Simulation summary

* AlGaCdSTeSe2 (P1, No. 1): r2SCAN meta-GGA average volume per atom 27 Å3/atom
* Zn5CdS4Se2 (P3m1, No. 156), at 2 GPa: DFT-LDA average volume per atom 20 Å3/atom
* BeSrBaAs2 (Cmc2_1, No. 36): PET-OMAD-S (machine-learned potential) average volume per atom 28 Å3/atom
* ordered HgS0.875Se0.125 (P3m1, No. 156): PET-MAD-S 1.6 (machine-learned potential) average volume per atom 27 Å3/atom